Calculated properties

[GGA-PBE] PdBaO2 [P4/mmm]: D_calc = 6.945 g/cc, average distance from each atom to its closest neighbor = 2.263 angstrom, unit cell dimension a = 4.152 angstrom, c = 3.824 angstrom, avg. NN distance at the Ba site (4 neighbors) = 2.822 angstrom